Simulation summary

compound	space group	system	method	ballistic conductance per area (across the (001) plane) [×10¹⁵ S/m²]	ballistic conductance per area (across the (100) plane) [×10¹⁵ S/m²]	ballistic conductance per area (across the (010) plane) [×10¹⁵ S/m²]	ballistic conductance per area (across the (110) plane) [×10¹⁵ S/m²]	ballistic conductance per area (across the (101) plane) [×10¹⁵ S/m²]	ballistic conductance per area (across the (011) plane) [×10¹⁵ S/m²]
Sc3Ni4Si4	Immm, orthorhombic	r2SCAN structure, axes a < b < c	PBEsol	0.360	0.441	0.280	0.408	0.433	0.307